Computed values

crystal; space group; functional; near-Fermi-level density of states (DOS, window half-width ≈ 0.2 eV) [states/eV per atom]
tetragonal Ag4 Sb1 Sn1; P4mm, #99; OFR2; 0.288